Simulation summary

According to r²SCAN+SOC, positive charge carriers (holes) in Sr2CaSnSe4 [P2/m] has a highest power factor over relaxation time (300 K) of 9.3 ×10¹⁰ W/(m K² s), a highest power factor over relaxation time (600 K) of 23 ×10¹⁰ W/(m K² s) and a highest power factor over relaxation time (900 K) of 31 ×10¹⁰ W/(m K² s). At the r²SCAN+SOC level, positive charge carriers (holes) in KAs4O6Br [P6/mmm] shows a highest power factor over relaxation time (300 K) of 16 ×10¹⁰ W/(m K² s), a highest power factor over relaxation time (600 K) of 31 ×10¹⁰ W/(m K² s) and a highest power factor over relaxation time (900 K) of 36 ×10¹⁰ W/(m K² s). At the r²SCAN+SOC level, electrons in SrAuScSe3 [P21/m] (remark: The undoped crystal's own electrons and holes change the coefficient by 10 μV/K or more up to 10¹⁹ per cm³ at 300 K, up to 10²⁰ at 600 K and up to 10²⁰ at 900 K, and the second set's often at heavier doping and lower temperature too. Those values hang on the gap, and on giving electrons and holes the same relaxation time. r2SCAN usually makes a gap too narrow. HSE06 gives these bands a gap of 0.50 eV) shows a highest power factor over relaxation time (300 K) of 4.0 ×10¹⁰ W/(m K² s), a highest power factor over relaxation time (600 K) of 9.0 ×10¹⁰ W/(m K² s) and a highest power factor over relaxation time (900 K) of 12 ×10¹⁰ W/(m K² s). At the r²SCAN+SOC level, holes in K2PdC2 [P-3m1] shows a highest power factor over relaxation time (300 K) of 58 ×10¹⁰ W/(m K² s), a highest power factor over relaxation time (600 K) of 110 ×10¹⁰ W/(m K² s) and a highest power factor over relaxation time (900 K) of 140 ×10¹⁰ W/(m K² s). According to r²SCAN+SOC, electron transport in Cd4BeS5 [I-4] has a highest power factor over relaxation time (300 K) of 1.8 ×10¹⁰ W/(m K² s), a highest power factor over relaxation time (600 K) of 4.8 ×10¹⁰ W/(m K² s) and a highest power factor over relaxation time (900 K) of 8.7 ×10¹⁰ W/(m K² s). According to r²SCAN+SOC, positive charge carriers (holes) in HgCd2S3 [Cmc21] (remark: The undoped crystal's own electrons and holes change the coefficient by 10 μV/K or more up to 10¹⁸ per cm³ at 900 K, and the second set's often at heavier doping and lower temperature too. Those values hang on the gap, and on giving electrons and holes the same relaxation time. r2SCAN usually makes a gap too narrow. HSE06 gives these bands a gap of 1.60 eV) has a highest power factor over relaxation time (300 K) of 10 ×10¹⁰ W/(m K² s), a highest power factor over relaxation time (600 K) of 30 ×10¹⁰ W/(m K² s) and a highest power factor over relaxation time (900 K) of 51 ×10¹⁰ W/(m K² s). According to r²SCAN+SOC, electron transport in CuGaTeS [Cc] has a highest power factor over relaxation time (300 K) of 7.8 ×10¹⁰ W/(m K² s), a highest power factor over relaxation time (600 K) of 28 ×10¹⁰ W/(m K² s) and a highest power factor over relaxation time (900 K) of 50 ×10¹⁰ W/(m K² s). At the HSE06+SOC level, positive charge carriers (holes) in YAgSeS [P21] shows a highest power factor over relaxation time (with a coefficient of at least 100 microvolt per K, 600 K) of 8.0 ×10¹⁰ W/(m K² s). At the HSE06+SOC level, positive charge carriers (holes) in Ag2Mg2TeO6 [C2/m] shows a highest power factor over relaxation time (300 K) of 7.3 ×10¹⁰ W/(m K² s), a highest power factor over relaxation time (600 K) of 17 ×10¹⁰ W/(m K² s) and a highest power factor over relaxation time (900 K) of 27 ×10¹⁰ W/(m K² s). According to r²SCAN+SOC, positive charge carriers (holes) in YScWO6 [P-31c] has a highest power factor over relaxation time (300 K) of 24 ×10¹⁰ W/(m K² s), a highest power factor over relaxation time (600 K) of 30 ×10¹⁰ W/(m K² s) and a highest power factor over relaxation time (900 K) of 29 ×10¹⁰ W/(m K² s). At the r²SCAN+SOC level, electron transport in MgZnSnF6 [P312] shows a highest power factor over relaxation time (with a coefficient of at least 100 microvolt per K, 300 K) of 3.3 ×10¹⁰ W/(m K² s) and a highest power factor over relaxation time (with a coefficient of at least 100 microvolt per K, 600 K) of 20 ×10¹⁰ W/(m K² s). According to r²SCAN+SOC, electron transport in fersmite (calcium metaniobate) (remark: The electrons are so heavy that they may hop rather than move in bands, which the calculation assumes) has a highest power factor over relaxation time (300 K) of 13 ×10¹⁰ W/(m K² s), a highest power factor over relaxation time (600 K) of 17 ×10¹⁰ W/(m K² s) and a highest power factor over relaxation time (900 K) of 17 ×10¹⁰ W/(m K² s).